According to DFT-PBE, Si8GeCSn6 (space group Cm, no. 8) has a shortest C–X distance (X in the first shell) of 2.006 Å and a distance from C to its farthest first-shell neighbor of 2.355 Å. According to DFT-PBE, TiTa2NbC4 (space group P2/m) has a shortest C–X distance (X in the first shell) of 2.212 Å and a distance from C to its farthest first-shell neighbor of 2.238 Å. At the DFT (r2SCAN) level, Nb3WC2 (space group Cm) shows a shortest C–X distance (X in the first shell) of 2.138 Å and a distance from C to its farthest first-shell neighbor of 2.204 Å. According to DFT-PBE, Hf3Zr2C5 (space group C2/m, no. 12) has a shortest C–X distance (X in the first shell) of 2.325 Å and a distance from C to its farthest first-shell neighbor of 2.350 Å. At the DFT-PBE level, Si5C4Ge (space group Cm, no. 8) shows a shortest C–X distance (X in the first shell) of 1.591 Å and a distance from C to its farthest first-shell neighbor of 2.020 Å. At the DFT-PBEsol level, Ta2TiVC4 (space group P2/m) shows a shortest C–X distance (X in the first shell) of 2.131 Å and a distance from C to its farthest first-shell neighbor of 2.202 Å. According to DFT-PBEsol, Ge3Si2C3 (space group Pm) has a shortest C–X distance (X in the first shell) of 1.548 Å and a distance from C to its farthest first-shell neighbor of 2.039 Å.